Crystal, Case, Theory, Remark, Segregation energy from a substitutional site in bulk Mo (negative if bound) [eV]
Sn segregated to the coincidence interface between Mo(001) and TiN(001), "substituting for Mo 3.0 Å from the interface plane, one solute atom per 0.79 nm², matched at 8:9 surface cells, rotated by 45°, TiN strained by -0.7% and -0.7%", r2SCAN, "not checked against measurements; an idealized interface, with no sites tried inside the TiN", -0.44
Zr at a Σ = 13 (510)[001] symmetric tilt GB in body-centred cubic Mo, "substituting for Mo 1.6 Å from the boundary plane, one solute atom per 0.76 nm²", r2SCAN, this method missed its lab check, -0.13
solute V at the Mo(110)/bcc-Ta(110) CSL heterointerface, "substituting on the most open Mo site, one solute atom per 0.63 nm², matched at 9:8 surface cells, rotated by 19.5°, Ta strained by 1.1% and 1.1%", r2SCAN, "not checked against measurements; an idealized interface, with no sites tried inside the Ta; an atom of the conductor has entered the other material", 0.40